formula; symmetry; functional; absorption of a small sphere in water (400 to 700 nm) [μm²/μm³]; absorption of a small sphere in water (700 to 1350 nm) [μm²/μm³]
HoAl; Pbcm, orthorhombic; r²SCAN; 17; 4.6
Sc₂CuGa; Fm-3m, cubic; r²SCAN; 17; 7.3
Ir₃Zn₂; R-3m, rhombohedral; r²SCAN; 12; 2.9
La2CoGaSb; P4/mmm; r2SCAN+rVV10; 12; 4.9